Calculated properties

1. free-standing (-111) slab of monoclinic (P21/c) Hf0.5Zr0.5O2 with 6 cation layers, Hf and Zr in alternate planes, bare, doped with 1 La for Hf and 1 F for O per 44 Å² cell, dopants in the outermost cation layer: r2SCAN+rVV10 (remark: this method missed its lab check) segregation energy relative to the film center (negative if favorable) -2.514 eV per La
2. free-standing (001) slab of monoclinic (P21/c) ZrO2 with 6 cation layers, 2×1 cell, bare, doped with 2 La for Zr and 1 O vacancy per 54 Å² cell, dopants in the outermost cation layer: r2SCAN on r2SCAN+rVV10 geometries (remark: the same calculation in r2SCAN+rVV10 missed its lab check; includes a lasting rearrangement of the host; the doped film is only metastable with the dopants in the middle) segregation energy relative to the film center (negative if favorable) -1.036 eV per La